Computed values

Q: What does r2SCAN+SOC give for the Y₃AuZn₂(112̄0) surface (P3̄m1, no. 164) (5.0 Å slab)?
A: The electronic density of states near the Fermi level (within about 0.2 eV) is 1.026 states/eV per atom.

Q: What does HLE17 give for the Al₂B₃As₃Sb₂(010) surface (Imm2, no. 44) (3.7 Å slab) (remark: doubtful: the cells may differ in a second way, such as a distortion that only some of them made, so their differences needn't come from the stated change)?
A: The electronic density of states near the Fermi level (within about 0.2 eV) is 0.384 states/eV per atom.

Task: estimate the LDA result for Vac_{Sn}[0] (site 1 of 4) in a sheet of MgSn₄ZnO₆ (36 atoms/cell) (remark: doubtful).
Answer: electron affinity 4.38 eV

Q: What does HSE06 give for SrAu2Al2 (P4/nmm)?
A: The electronic density of states near the Fermi level (within about 0.2 eV) is 0.366 states/eV per atom.